[transition-state theory on RPBE//r²SCAN+rVV10] a-SiO2 surface at a coverage of 4.1 Si-CH3 nm⁻², etch step (*O)3Si(CH3) + HF(g) + HF(g) → (*O)2SiF(CH3) + *OH + HF(g) (HF breaking the Si-O back bond, with a second HF as the proton's relay), Si site with initial Si-O bond lengths of 1.61, 1.64 and 1.66 Å and Si-C of 1.84 Å, cleavage of the 1.66 Å bond, 1.45 nm² surface cell (remark: r2SCAN+rVV10 missed its lab check on barriers; may include the release of crowding strain; one patch of a glass that a learned potential made; one site of one small amorphous model): log₁₀[k(25 °C)/s⁻¹] for reaction from the adsorbed complex = -9.0, log₁₀[k(250 °C)/s⁻¹] for reaction from the adsorbed complex = -0.6, log₁₀[k(600 °C)/s⁻¹] for reaction from the adsorbed complex = 3.9
[transition-state theory on rev-vdW-DF2//r²SCAN+rVV10] β-Si3N4(0001) with mixed NH2 (6.0 per nm²) and NH (6.0 per nm²) termination, reaction N-Hf(NH2)2(NEtMe)* + NH3 → N-Hf(NH2)3* + HNEtMe (co-reactant's ligand exchange; following N-H* + Hf(NEtMe)4 → N-Hf(NEtMe)3* + HNEtMe and then N-Hf(NEtMe)3* + NH3 → N-Hf(NH2)(NEtMe)2* + HNEtMe and then N-Hf(NH2)(NEtMe)2* + NH3 → N-Hf(NH2)2(NEtMe)* + HNEtMe; the grafted Hf is bonded to one NH and one NH2 of the surface), surface cell area 1.50 nm² (remark: r2SCAN+rVV10 missed its lab check on barriers): lg(k/s⁻¹), adsorbed state → TS, at 300 °C = 6.7, lg(k/s⁻¹), adsorbed state → TS, at 400 °C = 7.6